Relaxed structures from a DFT study of these cases:
- C on O's site with added H near the interface of amorphous Al2O3 on amorphous InGa3Zn2O8
- C on O's site near the interface of amorphous Al2O3 on amorphous InGa3Zn2O8

They can include metastable forms and reference structures, such as a clean host or a free molecule. Learned potentials proposed many of the starting structures, and made any amorphous part.

A periodic cell (Al52CGa30HIn10O157Zn20, charge +3), relaxed in r2SCAN:
271
Lattice="11 0 0 0 11 0 0 0 25.3497" pbc="T T T"
Ga 8.287 3.937 0.216
O 7.855 9.408 0.21
O 0.28 9.93 0.307
In 2.49 3.906 0.397
O 5.486 7.157 0.387
Zn 7.495 0.339 0.659
Zn 3.593 0.71 0.71
Ga 5.514 5.255 0.903
Ga 3.432 7.337 0.95
Ga 9.575 9.134 0.929
O 3.658 5.464 1.149
O 8.889 5.528 1.051
O 5.851 3.269 1.177
In 10.962 6.222 1.246
O 1.528 7.749 1.17
O 8.985 2.893 1.589
O 3.009 2.342 1.679
Zn 10.923 2.906 1.719
O 0.374 1.031 1.785
O 3.282 10.155 1.772
Zn 1.446 9.695 1.923
O 8.989 10.59 2.13
O 6.269 0.401 2.19
O 9.863 7.826 2.33
O 0.736 4.518 2.353
Ga 6.066 2.153 2.593
O 6.009 5.596 2.717
Zn 8.267 6.477 2.675
O 3.972 7.841 2.705
O 7.2 8.086 2.915
Ga 10.303 0.394 3.163
Zn 8.687 3.782 3.224
Ga 5.626 7.342 3.345
Ga 2.823 2.055 3.454
Ga 3.878 9.963 3.475
In 7.3 10.064 3.459
O 0.391 9.857 3.638
O 4.66 2.606 3.827
Zn 4.764 4.63 3.804
O 7.312 2.536 3.901
O 0.959 6.766 3.863
Ga 10.701 8.095 3.975
Ga 1.269 4.876 4.087
O 2.882 0.415 4.193
O 8.73 5.352 4.235
Zn 2.804 7.19 4.202
O 10.057 1.888 4.281
O 5.44 9.832 4.444
O 1.78 3.02 4.581
O 3.148 5.283 4.681
O 8.682 10.719 4.923
O 2.973 8.94 4.984
Ga 8.351 1.584 5.148
O 5.224 7.285 5.154
Zn 1.624 10.366 5.169
Ga 5.513 2.538 5.511
O 5.931 4.333 5.549
O 10.054 8.02 5.665
Zn 10.737 2.963 5.848
O 0.561 4.768 5.852
O 6.661 1.199 6
Ga 4.583 8.874 5.969
In 7.863 5.068 6.133
Zn 4.804 5.865 6.308
O 8.761 2.932 6.454
In 2.468 3.877 6.513
O 4.099 2.469 6.742
Zn 10.806 6.392 6.67
In 9.228 9.632 6.693
O 0.744 10.252 6.831
O 4.519 10.483 7.053
O 7.173 9.233 7.24
Ga 6.333 10.842 7.183
O 0.983 2.517 7.444
O 9.222 5.729 7.489
O 6.373 6.059 7.548
O 1.365 7.072 7.641
O 3.743 5.057 7.749
O 4.238 8.062 7.734
Zn 1.469 0.638 7.917
O 8.994 0.337 8.003
Ga 0.988 8.784 8.011
Ga 4.466 1.785 8.377
In 8.087 2.247 8.406
O 10.176 8.946 8.544
O 6.184 1.126 8.597
Zn 2.989 6.705 8.722
In 6.25 7.83 8.702
Ga 3.889 9.747 8.727
Ga 5.47 4.928 8.788
O 3.144 0.737 9.013
O 7.032 3.956 9.119
Ga 0.365 2.791 9.197
Zn 8.776 5.164 9.255
O 2.15 9.426 9.273
O 9.635 3.26 9.541
O 0.333 0.909 9.658
O 4.526 3.205 9.746
O 5.475 9.542 9.728
Ga 9.722 10.91 9.703
O 1.69 3.908 9.885
O 4.873 6.314 9.89
O 7.851 7.218 9.904
Ga 9.557 7.895 9.931
H 5.364 3.011 10.205
O 10.194 6.244 10.338
Zn 6.598 10.99 10.289
O 8.274 0.954 10.485
Zn 2.187 0.437 10.748
O 2.304 6.945 10.731
Ga 3.015 3.228 11.049
O 9.775 9.478 10.978
O 5.117 0.888 11.232
In 0.851 5.428 11.206
In 9.099 2.582 11.66
Zn 7.762 6.311 11.684
Ga 4.304 6.437 11.685
Ga 2.16 8.383 11.909
O 2.858 10.069 11.908
O 10.974 3.541 12.047
O 3.46 4.76 12.045
O 8.19 4.473 12.105
C 5.071 1.567 12.274
Ga 0.952 1.842 12.368
O 6.013 6.863 12.365
O 4.05 2.317 12.498
O 10.312 1.03 12.741
Ga 9.839 9.121 12.8
O 8.418 7.918 12.916
O 3.588 7.649 12.994
O 0.592 8.317 12.975
Zn 4.246 9.764 13.193
O 0.725 5.628 13.285
O 8.129 2.11 13.646
Ga 6.688 8.114 13.56
Ga 6.309 1.99 13.726
Zn 4.164 4.139 13.752
Al 7.908 4.225 13.832
O 6.127 9.956 13.782
O 1.367 2.671 13.938
O 6.114 3.809 13.892
Al 0.21 4.062 13.903
Al 0.744 7.054 14.263
O 9.735 10.032 14.391
Ga 9.494 0.941 14.538
O 9.559 4.064 14.59
O 7.556 5.722 14.782
O 3.347 9.322 14.88
Al 3.772 7.546 15.049
O 4.214 5.719 15.072
O 5.791 7.596 15.151
O 5.518 1.376 15.296
O 2.103 6.829 15.309
O 10.342 7.266 15.278
Al 6.324 10.783 15.413
O 3.307 3.422 15.516
Al 5.916 5.733 15.631
Al 1.521 2.485 15.727
O 0.876 4.273 15.738
O 10.558 1.895 15.831
Al 8.818 6.483 15.801
Al 9.977 8.98 15.83
Al 2.227 10.265 15.768
O 7.985 0.272 15.856
Al 2.559 5.121 15.852
O 2.339 0.955 15.967
O 8.342 8.236 16.139
O 0.643 9.589 16.204
Al 4.756 2.715 16.286
Al 9.8 3.507 16.367
O 5.825 4.12 16.574
O 5.675 9.709 16.608
Al 6.676 8.193 16.763
O 8.129 2.785 16.908
O 9.018 5.123 16.941
O 4.009 7.656 17.087
O 6.763 6.363 17.191
Al 7.376 4.322 17.4
Al 7.974 1.111 17.455
O 2.851 10.139 17.486
O 2.621 5.239 17.614
O 1.593 2.56 17.731
Al 4.344 9.272 17.683
O 4.319 1.922 17.758
Al 2.695 1.053 17.977
Al 1.07 9.527 17.992
O 10.38 3.446 18.171
Al 2.909 6.865 18.238
O 6.578 0.541 18.377
O 9.437 0.777 18.416
Al 1.256 4.297 18.38
O 1.488 7.878 18.376
O 10.302 9.067 18.377
Al 10.969 1.788 18.51
O 6.902 8.499 18.513
O 0.984 0.23 18.575
O 0.188 5.694 18.612
Al 7.314 6.795 18.948
Al 9.538 4.999 18.978
O 7.613 4.644 19.108
O 9.046 6.79 19.107
Al 10.786 7.379 19.063
Al 5.19 1.438 19.274
O 4.668 9.398 19.4
Al 9.535 10.296 19.419
Al 6.446 9.92 19.609
O 3.387 0.823 19.713
O 3.608 6.723 19.858
O 1.958 4.227 20.095
O 6.093 6.317 20.117
O 0.526 1.928 20.229
O 6.05 2.772 20.189
O 8.067 10.213 20.291
Al 1.077 0.199 20.491
Al 6.259 4.556 20.508
O 2.058 9.692 20.507
O 5.695 0.334 20.673
O 9.895 4.68 20.708
O 0.19 7.436 20.785
Al 3.793 10.306 20.76
O 10.512 10.418 20.835
Al 3.027 5.426 20.876
Al 5.053 7.521 20.946
Al 1.369 3.014 21.267
O 6.345 8.758 21.259
O 4.465 4.518 21.397
Al 6.693 1.649 21.537
Al 1.734 8.166 21.537
Al 0.144 5.781 21.624
O 3.676 8.476 21.801
O 8.348 2.354 21.938
Al 7.705 9.648 21.931
O 7.26 4.844 22.021
O 1.937 6.294 21.961
Al 8.921 4.182 22.11
O 1.1 0.439 22.283
O 2.745 2.443 22.266
O 0.553 4.019 22.43
O 3.947 10.952 22.541
Al 4.222 3.305 22.642
Al 10.694 10.246 22.626
O 9.174 9.083 22.747
O 7.15 0.158 22.811
O 5.173 6.72 22.766
O 5.681 2.34 22.863
O 9.857 5.956 22.874
O 0.883 8.876 23.047
Al 2.543 0.848 23.087
Al 6.602 5.849 23.32
Al 4.258 8.099 23.433
Al 9.328 7.477 23.549
Al 5.451 10.95 23.514
Al 8.715 1.685 23.553
O 10.06 0.565 23.928
O 9.317 3.588 23.909
O 7.608 7.183 23.934
O 5.51 9.236 24.035
Al 0.072 4.014 24.089
O 4.114 3.533 24.397
O 2.952 8.036 24.585
O 2.151 0.585 24.743
O 6.621 4.67 24.714
Al 5.749 2.627 24.763
Al 1.111 8.43 24.785
O 7.562 1.992 24.882
O 5.188 0.897 24.977
O 0.946 5.22 25.006
O 10.323 7.742 24.997
Al 6.654 8.266 25.002
O 0.59 2.655 25.109
Al 0.455 0.793 25.281

A periodic cell (Al52CGa30HIn10O157Zn20, charge +3), relaxed in r2SCAN:
271
Lattice="11 0 0 0 11 0 0 0 25.3497" pbc="T T T"
Ga 8.307 3.943 0.244
O 7.864 9.398 0.217
O 0.291 9.912 0.306
In 2.503 3.898 0.423
O 5.487 7.129 0.383
Zn 7.532 0.345 0.687
Zn 3.611 0.704 0.741
Ga 5.518 5.241 0.94
Ga 9.582 9.127 0.94
Ga 3.43 7.324 0.982
O 8.896 5.532 1.072
O 5.841 3.264 1.193
O 3.662 5.455 1.173
O 1.53 7.737 1.192
In 10.971 6.208 1.274
O 9.022 2.894 1.59
O 3.015 2.331 1.699
Zn 10.955 2.882 1.739
O 0.383 1.006 1.793
O 3.302 10.118 1.757
Zn 1.453 9.714 1.931
O 8.993 10.593 2.122
O 6.274 0.407 2.197
O 9.864 7.826 2.335
O 0.763 4.499 2.357
Ga 6.068 2.158 2.619
O 6.017 5.598 2.745
Zn 8.268 6.482 2.704
O 3.979 7.824 2.728
O 7.193 8.088 2.909
Ga 10.296 0.388 3.183
Zn 8.729 3.794 3.23
Ga 5.632 7.342 3.394
Ga 2.84 2.051 3.479
Ga 3.88 9.926 3.471
In 7.293 10.065 3.462
O 0.399 9.86 3.635
Zn 4.783 4.633 3.847
O 4.668 2.604 3.856
O 7.345 2.564 3.872
O 0.941 6.75 3.866
Ga 10.71 8.105 3.971
Ga 1.28 4.853 4.101
O 2.897 0.391 4.17
Zn 2.79 7.17 4.219
O 10.07 1.904 4.271
O 8.734 5.361 4.253
O 5.439 9.787 4.44
O 1.787 2.998 4.608
O 3.137 5.272 4.662
O 8.7 10.742 4.887
O 2.964 8.922 4.987
Ga 8.347 1.609 5.128
O 5.227 7.261 5.198
Zn 1.638 10.377 5.172
Ga 5.467 2.532 5.567
O 5.925 4.322 5.58
O 10.048 8.055 5.652
O 6.648 1.189 5.946
Zn 10.763 2.933 5.866
O 0.553 4.756 5.854
Ga 4.564 8.856 5.992
In 7.854 5.062 6.154
O 8.769 2.944 6.437
Zn 4.803 5.855 6.377
In 2.47 3.88 6.547
Zn 10.806 6.408 6.61
In 9.191 9.647 6.67
O 4.087 2.452 6.798
O 0.754 10.303 6.822
O 4.48 10.477 7.035
O 7.138 9.254 7.212
Ga 6.282 10.862 7.155
O 1.016 2.51 7.464
O 9.208 5.833 7.463
O 6.354 6.032 7.61
O 1.32 7.111 7.619
O 3.668 5.115 7.752
O 4.225 8.077 7.768
Zn 1.572 0.627 7.943
O 9.002 0.347 7.967
Ga 0.976 8.826 7.979
In 8.106 2.236 8.381
Ga 4.504 1.903 8.505
O 10.162 9.004 8.543
O 6.204 1.134 8.565
Zn 2.958 6.739 8.691
In 6.232 7.844 8.7
Ga 3.886 9.805 8.748
Ga 5.544 4.871 8.902
O 3.191 0.787 9.102
O 7.202 4.002 9.075
Ga 0.417 2.73 9.227
Zn 8.859 5.114 9.183
O 2.132 9.492 9.23
O 9.691 3.228 9.501
O 0.354 0.871 9.639
O 4.637 3.347 9.648
Ga 9.755 10.883 9.647
O 5.467 9.565 9.735
O 4.913 6.327 9.935
Ga 9.537 7.934 9.906
O 1.723 3.869 9.952
O 7.806 7.399 9.977
Zn 6.599 0.009 10.25
O 10.075 6.244 10.368
O 8.298 0.916 10.467
O 2.147 6.992 10.631
Zn 2.153 0.417 10.838
Ga 3.308 3.558 10.851
O 9.855 9.487 10.987
In 0.81 5.452 11.109
O 5.124 0.934 11.211
In 9.024 2.575 11.593
Zn 7.91 6.32 11.655
Ga 4.516 6.469 11.733
O 2.982 9.987 11.843
O 10.919 3.529 11.904
Ga 2.194 8.347 11.876
O 8.206 4.465 12.15
O 3.507 4.913 12.073
C 4.991 1.653 12.202
O 3.929 2.4 12.335
Ga 0.925 1.795 12.421
O 6.17 6.835 12.436
O 10.202 1.157 12.834
Ga 9.898 9.143 12.794
O 3.658 7.617 12.96
O 8.533 7.889 12.98
O 0.668 8.379 13.034
Zn 4.344 9.663 13.127
O 0.58 5.681 13.21
Al 0.013 4.095 13.608
Ga 6.808 8.098 13.618
Ga 6.185 2.061 13.703
O 8.009 2.195 13.698
Zn 4.065 4.143 13.755
O 6.191 9.93 13.781
O 1.28 2.933 13.93
O 6.024 3.884 13.94
Al 7.885 4.173 13.858
Al 0.722 7.051 14.248
H 2.756 1.104 14.364
O 9.725 10.051 14.388
Ga 9.429 0.979 14.559
O 9.584 4.076 14.614
O 7.586 5.669 14.829
O 3.373 9.262 14.837
Al 3.791 7.5 15.038
O 2.152 0.859 15.075
O 4.204 5.672 15.141
O 5.795 7.543 15.151
O 5.455 1.357 15.284
O 2.1 6.763 15.254
O 10.357 7.27 15.319
Al 6.355 10.797 15.382
O 3.273 3.342 15.544
Al 5.932 5.652 15.61
Al 2.184 10.193 15.616
Al 1.416 2.505 15.687
O 10.577 1.892 15.828
Al 8.834 6.468 15.829
Al 9.934 8.98 15.798
O 8 0.313 15.852
Al 2.564 5.1 15.908
O 8.309 8.22 16.122
O 0.888 4.25 16.153
O 0.621 9.615 16.185
Al 4.754 2.692 16.34
Al 9.896 3.543 16.391
O 5.846 4.06 16.615
O 5.71 9.719 16.568
Al 6.632 8.154 16.76
O 8.207 2.799 16.932
O 9.065 5.124 16.984
O 3.97 7.757 17.059
O 6.762 6.315 17.201
O 2.878 10.421 17.276
Al 7.409 4.316 17.415
Al 8.016 1.129 17.467
O 1.622 2.28 17.587
Al 4.31 9.404 17.582
O 2.702 5.286 17.654
O 4.312 1.88 17.812
Al 0.996 9.536 17.948
O 10.477 3.422 18.216
Al 1.208 4.347 18.202
Al 2.737 1.034 18.251
Al 2.953 6.927 18.256
O 6.616 0.562 18.367
O 9.478 0.752 18.421
O 1.529 7.95 18.38
O 10.274 9.059 18.363
Al 0.01 1.738 18.531
O 6.858 8.463 18.506
O 0.186 5.744 18.582
O 1.013 0.138 18.685
Al 9.555 5.013 18.992
Al 7.307 6.777 18.96
O 7.645 4.623 19.124
O 9.038 6.8 19.139
Al 10.778 7.396 19.081
Al 5.263 1.426 19.311
O 4.618 9.535 19.296
Al 9.534 10.28 19.448
Al 6.424 9.883 19.594
O 3.414 0.863 19.869
O 3.645 6.733 19.864
O 1.947 4.187 19.992
O 6.114 6.274 20.144
O 0.57 1.878 20.241
O 6.104 2.746 20.218
O 8.053 10.158 20.28
Al 6.292 4.522 20.531
Al 1.063 0.144 20.581
O 2.098 9.687 20.6
O 5.728 0.308 20.679
O 9.914 4.679 20.707
Al 3.02 5.38 20.794
O 0.208 7.442 20.789
Al 3.831 10.286 20.818
O 10.493 10.382 20.879
Al 5.069 7.426 21.026
Al 1.386 3.023 21.235
O 6.305 8.735 21.223
O 4.457 4.49 21.365
Al 6.717 1.618 21.593
Al 0.155 5.778 21.623
Al 1.758 8.144 21.569
O 3.71 8.435 21.835
O 1.954 6.25 21.912
Al 7.675 9.621 21.93
O 8.378 2.334 21.971
O 7.283 4.822 22.044
Al 8.953 4.181 22.124
O 2.738 2.437 22.271
O 1.081 0.409 22.35
O 0.56 4.008 22.417
Al 4.218 3.303 22.648
O 3.96 10.941 22.577
Al 10.673 10.212 22.681
O 7.116 0.118 22.811
O 5.195 6.673 22.794
O 9.147 9.061 22.76
O 5.692 2.358 22.874
O 9.864 5.948 22.868
Al 2.546 0.844 23.11
O 0.871 8.83 23.068
Al 6.629 5.814 23.358
Al 4.275 8.053 23.479
Al 8.774 1.731 23.603
Al 9.334 7.46 23.568
Al 5.452 10.916 23.562
O 9.35 3.588 23.926
O 10.058 0.549 23.97
O 7.619 7.159 23.956
Al 0.112 3.999 24.093
O 5.522 9.2 24.055
O 4.118 3.537 24.402
O 2.951 7.996 24.601
O 6.643 4.645 24.742
O 2.174 0.575 24.768
Al 5.759 2.628 24.775
Al 1.113 8.402 24.811
O 7.575 1.989 24.894
O 5.196 0.898 24.992
O 0.959 5.215 25.014
O 10.327 7.723 25.012
Al 6.671 8.243 25.034
O 0.616 2.639 25.11
Al 0.475 0.777 25.299

A periodic cell (Al52CGa30HIn10O157Zn20, charge +3), relaxed in r2SCAN:
271
Lattice="11 0 0 0 11 0 0 0 25.3497" pbc="T T T"
Ga 8.286 3.949 0.22
O 7.859 9.43 0.193
O 0.27 9.941 0.294
In 2.485 3.92 0.417
O 5.474 7.174 0.37
Zn 7.534 0.369 0.679
Zn 3.593 0.707 0.704
Ga 5.508 5.274 0.91
Ga 9.569 9.146 0.925
O 8.889 5.539 1.042
Ga 3.423 7.358 0.953
O 3.652 5.484 1.141
O 5.845 3.283 1.181
In 10.961 6.229 1.246
O 1.519 7.764 1.17
O 8.997 2.896 1.576
O 2.996 2.333 1.67
Zn 10.93 2.901 1.725
O 3.273 10.144 1.749
O 0.359 1.023 1.8
Zn 1.425 9.738 1.922
O 8.982 10.607 2.118
O 6.265 0.411 2.173
O 0.758 4.514 2.331
O 9.85 7.835 2.312
Ga 6.063 2.16 2.598
O 5.994 5.612 2.721
Zn 8.248 6.477 2.669
O 3.962 7.845 2.712
O 7.188 8.094 2.892
Ga 10.271 0.407 3.198
Zn 8.712 3.766 3.228
Ga 2.814 2.031 3.446
Ga 5.619 7.357 3.369
In 7.28 10.073 3.45
Ga 3.854 9.931 3.461
O 0.378 9.868 3.635
O 4.645 2.585 3.819
Zn 4.762 4.617 3.804
O 7.324 2.545 3.88
O 0.923 6.753 3.86
Ga 10.688 8.11 3.95
Ga 1.27 4.851 4.079
O 2.861 0.385 4.175
O 8.704 5.351 4.221
Zn 2.772 7.181 4.192
O 10.032 1.925 4.305
O 5.422 9.79 4.411
O 1.786 3.006 4.571
O 3.132 5.285 4.645
O 8.695 10.738 4.879
O 2.962 8.919 4.99
Ga 8.312 1.595 5.164
O 5.241 7.269 5.177
Zn 1.614 10.345 5.184
Ga 5.437 2.493 5.531
O 5.874 4.29 5.545
O 10.028 8.044 5.631
O 0.541 4.745 5.835
O 6.607 1.145 5.925
Zn 10.689 2.966 5.904
Ga 4.58 8.862 5.974
In 7.797 5.056 6.101
Zn 4.747 5.849 6.311
O 8.692 2.938 6.496
In 2.446 3.846 6.515
Zn 10.798 6.409 6.572
In 9.183 9.628 6.665
O 4.057 2.426 6.77
O 0.704 10.256 6.833
O 4.506 10.46 7.047
O 7.128 9.214 7.183
Ga 6.315 10.851 7.192
O 9.194 5.788 7.378
O 0.99 2.5 7.459
O 6.315 5.969 7.549
O 1.293 7.098 7.62
O 3.641 5.101 7.723
O 4.23 8.045 7.746
O 8.905 0.334 7.949
Zn 1.528 0.604 7.916
Ga 0.908 8.796 8.03
Ga 4.461 1.855 8.471
In 8.071 2.28 8.485
O 6.192 1.163 8.57
O 10.086 8.961 8.588
Zn 2.929 6.742 8.663
In 6.254 7.797 8.652
Ga 3.881 9.751 8.736
Ga 5.434 4.837 8.817
O 3.163 0.723 9.063
Zn 9.048 5.12 9.117
Ga 0.403 2.686 9.236
O 2.129 9.407 9.246
O 7.17 4.133 9.299
O 9.695 3.232 9.537
O 0.304 0.824 9.585
O 4.563 3.312 9.604
Ga 9.714 10.814 9.597
O 5.497 9.536 9.689
O 4.935 6.296 9.901
O 7.803 7.199 9.941
O 1.673 3.817 10.012
Ga 9.497 7.884 10.055
O 10.27 6.242 10.249
Zn 6.583 10.992 10.259
O 8.286 0.909 10.444
Zn 2.166 0.392 10.807
O 2.322 6.928 10.752
Ga 3.272 3.459 10.876
Zn 7.272 5.59 11.003
O 9.814 9.483 11.002
O 5.133 0.919 11.229
In 0.842 5.385 11.224
Ga 4.295 6.458 11.648
In 9.081 2.43 11.687
O 3.029 9.98 11.798
Ga 2.17 8.388 11.917
O 10.922 3.366 12.108
O 8.189 4.306 12.085
O 3.423 4.847 12.082
C 5.042 1.66 12.216
O 6.077 6.408 12.328
Ga 0.911 1.626 12.436
O 3.997 2.417 12.358
O 10.207 0.731 12.826
Ga 9.858 9.569 12.87
O 3.715 7.678 12.973
O 0.6 8.389 12.985
O 8.108 8.708 13.032
Zn 4.35 9.754 13.149
O 0.592 5.602 13.272
Ga 6.996 7.401 13.539
H 6.933 9.859 13.453
Ga 6.265 1.991 13.721
O 8.1 2.048 13.69
Zn 4.202 4.17 13.729
Al 7.928 4.191 13.81
O 6.146 10.381 13.808
Al 0.171 3.988 13.894
O 1.27 2.547 13.985
O 6.148 3.842 13.986
Al 0.699 7.074 14.216
O 9.524 4.008 14.623
Ga 9.447 0.909 14.703
O 7.652 5.872 14.653
O 9.86 10.061 14.662
O 3.435 9.353 14.845
Al 3.802 7.558 14.954
O 4.231 5.734 15.069
O 5.845 7.607 15.063
O 2.122 6.83 15.188
O 5.482 1.479 15.346
O 10.388 7.249 15.354
O 3.292 3.452 15.485
Al 6.296 10.929 15.548
O 0.865 4.267 15.714
Al 5.899 5.753 15.668
Al 1.52 2.479 15.752
Al 2.533 5.145 15.81
Al 2.327 10.265 15.783
O 7.965 0.318 15.949
O 10.543 1.885 15.947
Al 8.86 6.518 15.882
O 2.375 0.963 16.016
Al 10.096 8.954 16.032
O 8.409 8.239 16.223
O 0.81 9.516 16.247
Al 4.723 2.789 16.317
Al 9.788 3.502 16.4
O 5.819 4.173 16.617
O 5.674 9.706 16.583
Al 6.718 8.233 16.714
O 8.985 5.105 16.932
O 8.113 2.789 16.978
O 6.798 6.395 17.146
O 4.035 7.646 17.074
Al 7.367 4.314 17.445
Al 7.973 1.133 17.541
O 2.943 10.156 17.516
O 2.609 5.254 17.578
O 1.599 2.581 17.736
Al 4.402 9.238 17.714
O 4.315 2 17.8
Al 2.719 1.073 17.983
Al 1.186 9.534 18.022
O 10.378 3.462 18.192
Al 2.939 6.857 18.229
O 10.328 9.078 18.27
O 6.541 0.537 18.375
Al 1.256 4.312 18.372
O 1.521 7.869 18.405
O 9.446 0.782 18.455
Al 10.98 1.795 18.49
O 6.865 8.514 18.491
O 1.012 0.241 18.562
O 0.178 5.706 18.578
Al 7.314 6.822 18.936
Al 9.539 5.017 18.991
Al 10.809 7.383 19.042
O 7.616 4.689 19.127
O 9.052 6.823 19.071
Al 5.183 1.462 19.3
O 4.677 9.377 19.442
Al 9.558 10.273 19.397
Al 6.447 9.925 19.632
O 3.405 0.826 19.724
O 3.619 6.721 19.853
O 1.952 4.249 20.088
O 6.094 6.345 20.108
O 0.534 1.936 20.217
O 6.064 2.799 20.187
O 8.088 10.185 20.27
Al 1.082 0.212 20.48
Al 6.251 4.586 20.528
O 2.055 9.692 20.469
O 5.724 0.356 20.68
O 9.894 4.707 20.71
O 0.184 7.449 20.767
Al 3.783 10.303 20.773
O 10.534 10.393 20.809
Al 3.026 5.44 20.88
Al 5.052 7.549 20.941
Al 1.362 3.03 21.261
O 6.355 8.776 21.268
O 4.462 4.529 21.399
Al 6.702 1.68 21.545
Al 1.728 8.177 21.53
Al 0.139 5.801 21.629
O 3.667 8.496 21.801
O 8.353 2.383 21.937
Al 7.717 9.667 21.932
O 7.256 4.872 22.029
O 1.93 6.312 21.954
Al 8.922 4.218 22.124
O 1.108 0.439 22.265
O 2.738 2.458 22.261
O 0.546 4.034 22.427
O 3.948 10.971 22.531
Al 10.7 10.254 22.619
Al 4.215 3.319 22.651
O 9.182 9.097 22.741
O 7.164 0.179 22.808
O 5.166 6.739 22.753
O 5.68 2.362 22.861
O 9.84 5.976 22.862
O 0.885 8.885 23.037
Al 2.541 0.862 23.086
Al 6.591 5.872 23.332
Al 4.255 8.113 23.438
Al 5.455 10.97 23.509
Al 8.716 1.703 23.551
Al 9.319 7.492 23.553
O 10.064 0.581 23.91
O 9.32 3.606 23.91
O 7.6 7.206 23.933
O 5.506 9.256 24.027
Al 0.078 4.009 24.094
O 4.105 3.547 24.4
O 2.944 8.047 24.581
O 2.143 0.585 24.735
O 6.615 4.687 24.718
Al 5.743 2.643 24.771
Al 1.107 8.441 24.784
O 7.559 2.009 24.877
O 5.174 0.918 24.962
O 0.942 5.225 25
O 10.325 7.75 24.988
Al 6.648 8.291 25.006
O 0.59 2.653 25.11
Al 0.45 0.799 25.286
